Crystal  Case  Method  Remark  Result
amorphous Si2N2O surface with 1.7 NH2/nm², 3.4 OH/nm² and 3.4 NH/nm²  etch step (*N)(*O)2Si(NH2) + HF(g) + NH3(g) → (*N)(*O)SiF(NH2) + *OH + NH3(g) (HF breaking the Si-O back bond, with NH3 as the proton's relay), reacting Si: initial d(Si-O) = 1.63, 1.64 Å, d(Si-N) = 1.71, 1.72 Å, 1.63 Å bond broken, 1.18 nm² supercell  RPBE//r2SCAN+rVV10  r2SCAN+rVV10 missed its lab check on barriers; a better way to the gas may need less; a higher saddle may lie on the way; a proton is already shared or passed in the adsorbed state; its edge-sharing tetrahedra may be unusually reactive; one patch of a glass that a learned potential made; one site of one small amorphous model; other bonds change too; the saddle covers only a later part of the step; the surface is metastable, as it has a lower form  ΔE_overall (maximum of later-state minus earlier-state energy, incl. desorption) 1.29 eV
RuAl(110) at a terrace Cl density of 4.0 per nm²  etch step *RuCl + *Cl → RuCl2(g) (the Ru is an adatom, and takes Cl from the terrace), 1.00 nm² supercell  r2SCAN+rVV10  not checked against measurements; its electronic state is in doubt; r2SCAN+rVV10's magnetism here may be an artefact; the open-shell product is less sure  max_(i<j) (Ej − Ei) along the reaction path, including desorption 4.76 eV
F diffusion into the Cu(100) surface  the most weakly bound atom of an adsorbed layer of 5.1 F atoms/nm² (3 per cell), with the others left on the surface, from its most stable site on the surface to that 2.15 to 4.3 Å deep  rev-vdW-DF2  not checked against measurements; a lower route may have been missed; the saddle leads to a state with another adatom moved  effective barrier for the overall process, ZPE not included 3.11 eV; ΔZPE‡ 0 eV; rate prefactor ν at 300 °C 1.6e+12 s⁻¹
β-Si3N4(0001) terminated with 6.0 NH2 and 6.0 NH groups per nm²  reaction N-H* + Sn(iPr)(NMe2)3 → N-Sn(iPr)(NMe2)2* + HNMe2 (first ligand exchange), cell area 1.50 nm²  r2SCAN+rVV10  this method missed its lab check on barriers; includes a rearrangement after desorption  effective activation barrier E_eff (maximum height of any state above any preceding state, desorption included) 1.07 eV
diffusion of subsurface H toward the stepped Ru(10-15) surface  10 H adatoms per cell (9.9 per nm²), the least tightly bound one going from its lowest-energy absorbed state 2.15–4.3 Å deep to the lowest-energy one up to 2.15 Å deep, the rest staying on the surface  r2SCAN+rVV10 on rescaled rev-vdW-DF2 geometries  not checked against measurements  effective barrier for the overall process, ZPE not included 0.73 eV
fluorinated monoclinic ZrO2(-111), with 18.0 F per nm²  ligand transfer F* + SiCl(CH3)3 → Cl* + SiF(CH3)3, which hands Cl to a top Zr atom (originally bonded to 5 F and 3 O), 1.33 nm² cell  rev-vdW-DF2//r2SCAN+rVV10  r2SCAN+rVV10 missed its lab check on barriers; a lower path may exist; other bonds change too; the product has a lower form; the starting site has a lower form; the surface is metastable, as it has a lower form  max_(i<j) (Ej − Ei) along the reaction path, including desorption 1.29 eV
O out-diffusion at the Pt(111) surface  5 O adatoms per cell (10.6 nm⁻²), the most weakly bound one resurfacing from its preferred site at most 2.15 Å deep to its preferred surface site while the rest remain adsorbed  RPBE on rescaled rev-vdW-DF2 geometries  not checked against measurements; the layer reconstructs the surface, and other reconstructions may be lower  effective barrier for the overall process, ZPE not included 0.89 eV
outward C diffusion at the (0001) facet of ferromagnetic Co  carbon at 2.1 atoms per nm², moving from its lowest energy minimum at depths of 2.15 to 4.3 Å to its lowest at depths up to 2.15 Å  BEEF-vdW on rescaled rev-vdW-DF2 geometries  the same calculation in rev-vdW-DF2 missed its lab check; a lower route may have been missed  effective barrier for the overall process, ZPE not included 1.77 eV
(110) surface of tantalum carrying 0.8 Cl per nm² on the terrace  etch step *TaO + *Cl → TaOCl(g) (the Ta is an adatom, and takes Cl from the terrace), 1.23 nm² supercell  r2SCAN+rVV10  not checked against measurements; the open-shell product is less sure  max_(i<j) (Ej − Ei) along the reaction path, including desorption 6.48 eV